monoclinic Mo3S4Se2 in #8 | HSE06+D3 | minimum distance from Se to its nearest neighbors 2.500 Å | maximum distance from Se to its first-shell neighbors 2.506 Å